First-principles data

Q: What does rev-vdW-DF2 give for the dissociation of adsorbed Si2Cl6 into adsorbed SiCl2SiCl3 and Cl on I-covered, Si-terminated tetragonal MoSi2(112) (4.8 I nm⁻²) (periodic surface cell of 1.24 square nanometres) (remark: the barrier may be too high, as the path starts above the reactants' lowest state; the surface itself rearranges; the layer rearranges into a higher form than its reference, and a lower one may exist)?
A: The silicon-chlorine distance in the activated complex (bond being broken) is 2.14 Å, the absolute value of the transition-state imaginary frequency, frozen slab is 88 cm-1, the net Bader charge on the adsorbate in the activated complex is -0.36 e and the ΔZPE‡ (forward) is -0.02 eV.